compound & space group & case & method & result \\
\hline
CuPd$_{8}$Y$_{3}$ & Cm & neutral C$_\text{i}$ defect, 36-atom cell, from the pure elements & r2SCAN & ΔE$_{f}$ 1.08 eV \\
PtV & P4/mmm & (110) surface, 13.2 Å film & PBEsol & vacuum work function 4.80 eV \\